Calculated properties

A-type plutonium(III) oxide by MACE-MPA-0 (machine-learned potential) => formation energy -3.22 eV per atom; vs measured: formation enthalpy -3.493 eV/atom (hexagonal, integrated partial molar heats, corrected to 298 K, solution calorimetry of oxygen)
Mg-Pd compound Mg3Pd (space group P6_3cm, hexagonal), neutral Pd-on-Mg antisite (Pd_Mg) (site 4 of 4), 24-atom cell, Pd-rich by MACE-MPA-0 (machine-learned potential) => formation energy -1.20 eV
potassium nickel iridium chloride (KNiIrCl6) (space group P312, trigonal), neutral H at an interstitial site (H_i), 27-atom cell by PBEsol+DMFT => largest lasting moment of a d shell in the paramagnet 1.887 μB, largest instantaneous moment of a d shell 1.919 μB
KNaLiRhH6 (space group F-43m) by DFT (PBEsol) => electron effective mass 0.64 electron masses
CuC2N3 (copper(I) dicyanamide) (space group Cmcm, orthorhombic) by r2SCAN+D3(BJ) => theoretical widest gap near the Fermi level 2.356 eV, theoretical gap between filled and empty levels 2.356 eV
In3Al2P3Sb2 (space group Cm, monoclinic), (010) surface, 6.3 Å film by vdW-DF2 => electron affinity 4.86 eV
Cd3Zn2Se2Te3 (space group Imm2), (100) surface, 8.7 Å film by DFT (PBEsol) => electron affinity 3.93 eV
AlNbO4 (aluminium niobate) (space group C2/c, monoclinic), (110) surface, 8.6 Å film by HSEsol => theoretical smallest direct gap 3.921 eV
Sr-Ag-Zn compound Sr3Ag3Zn8 (space group C2/m, monoclinic), Zn-site Al (Al_Zn) (5-fold site), 1 in 16 by DFT (PBEsol) => substitution energy -0.08 eV
InAlBP3 (space group Imm2, orthorhombic), (010) surface, 9.2 Å film by r2SCAN meta-GGA => surface energy 0.78 J/m²
Fe-Co-Pt compound Fe2CoPt3 (space group P4/mmm, tetragonal), Co-site Ni (Ni_Co), 25% Ni by AM05 => density of states within about 0.4 eV of the Fermi level 0.977 states/eV per atom, spin polarisation near the Fermi level -47.83 %, net spin moment of the cell 34.38 μB, largest spin moment on one atom 2.980 μB
ordered Zr0.8Ti0.2C (space group I4/mmm, tetragonal), (001) surface, 11.5 Å film by DFT-LDA (remark: doubtful: it includes the strain energy of another functional's geometry) => surface energy 2.01 J/m²